LaNi2In (P63/mmc, hexagonal) by GAM → calculated electronic band gap 0.00 eV
BaCaPt (P4/nmm), (100) surface, 9.4 Å film by PBEsol → near-Fermi-level density of states (DOS, window half-width ≈ 0.2 eV) 0.471 states/eV per atom
Y3CuO6 (P-1, triclinic) by HSE12 → calculated electronic gap between occupied and empty levels 2.882 eV
SrVP2O8 (C2/m, monoclinic), Se-on-O substitution (site 2 of 3), 1-in-24 replacement by r2SCAN → cell spin magnetic moment 3 Bohr magnetons, highest spin moment of any atom 0.874 Bohr magnetons
Zr3Re8Al (P3m1, trigonal) by MACE-MPA-0 (machine-learned potential) → mean atomic volume 17.1 Å³ per atom
ZrTeS4 (C2/m, monoclinic), 2D form, 3 monolayers by HSE06+D3 → calculated electronic band gap 1.61 eV
Mg2Cd6S3Se5 (Cm, monoclinic), neutral Se-on-S antisite defect (site 3 of 3), 32-site supercell, all Δμ = 0 relative to the elemental phases by r2SCAN → energy of formation 0.14 eV
Ta3TiMo5 (Cm, monoclinic) by SCAN+rVV10 (remark: doubtful: it includes the strain energy of another functional's geometry) → ΔH_f -0.13 eV per atom
MgV4GaC2 (P-6m2, hexagonal) by PBEsol → ΔH_f -0.45 eV per atom
TlAsTe2 (R3m, rhombohedral) by HSE06 → mean atomic volume 31.0 Å³ per atom
Zr2MoCu (P4/mmm) by PBEsol (remark: without LO-TO splitting) → highest optical phonon frequency at Γ 230 cm⁻¹
OsTlO3 (R-3), (11-20) surface, 10.7 Å film by r2SCAN → mean distance to the closest neighbouring atom 2.016 angstrom, height difference between the highest and lowest nuclei in the film 10.31 angstrom, shortest interatomic distance 1.743 angstrom
BaZrWN4 (P21/m, monoclinic), neutral vacancy on the Zr sublattice, 28-atom simulation cell by HSE06 → calculated widest DOS gap near the Fermi level E_F 1.054 eV, calculated electronic gap between occupied and empty levels 1.054 eV, cell spin magnetic moment 0.000 Bohr magnetons, highest spin moment of any atom 0.605 Bohr magnetons
Y5Cu4Ga (P4/mmm, tetragonal), (110) facet, 9.7 Å thick film by r2SCAN → calculated electronic band gap 0.00 eV
L12 CrPt3 (Pm-3m, cubic), (311) facet, 5.8 Å thick film by HSE06 → near-Fermi-level density of states (DOS, window half-width ≈ 0.2 eV) 0.456 states/eV per atom, spin polarisation in the vicinity of the Fermi level 19.92 %
Ag2GeSTe2 (Cmc21, orthorhombic), (100) facet, 19.5 Å thick film by HSEsol (remark: doubtful: it includes the strain energy of another functional's geometry) → surface energy 0.12 J m⁻²
2H-barium nickelate (P63/mmc, hexagonal), (11-20) facet, 5.6 Å thick film by HSE06 → surface energy 0.87 J m⁻²
CaCoGa4 (Cmcm, orthorhombic), Ge-on-Ga substitution (4-fold site), doped with 12.5% germanium by WC → near-Fermi-level density of states (DOS, window half-width ≈ 0.4 eV) 0.449 states/eV per atom
Ga2GeS (I-42d, tetragonal) by PBEsol → single-crystal elastic constant C44 43.37 GPa, ν_H 0.277, longitudinal sound speed in the polycrystalline material 4.889 km/s, v_t (polycrystal) 2.716 km/s, Debye temperature Θ_D from the average sound velocity 320.4 K
Mn2NiO8 (P-3) by LDA → net magnetic moment μ 0.18 μB per atom
Nb5Te4 (I4/m, tetragonal), (101) facet, 10.3 Å thick film by HSE06 (remark: doubtful: it includes the strain energy of another functional's geometry) → surface energy 1.17 J m⁻²
Ba2LaTaO6 (C2/m, monoclinic), Mn-on-Ta substitution, 1-in-4 replacement by r2SCAN → cell spin magnetic moment 2 Bohr magnetons, highest spin moment of any atom 2.252 Bohr magnetons
Y3Sc4InN8 (P-4m2, tetragonal), neutral vacancy on the Sc sublattice (site 1 of 3), 32-site supercell, all Δμ = 0 relative to the elemental phases by r2SCAN → energy of formation 9.51 eV
Hf2AlN MAX phase, neutral Al-on-Hf antisite defect, 32-atom simulation cell by HSE12 → near-Fermi-level density of states (DOS, window half-width ≈ 0.4 eV) 0.250 states/eV per atom